HfOSe (space group P2_13) was studied in r2SCAN+rVV10, where its calculated density equals 9.38 g/cc, its signed distance to the hull of all other phases (positive above) equals 46 meV atom⁻¹ and its E_coh per atom equals 6.74 eV atom⁻¹.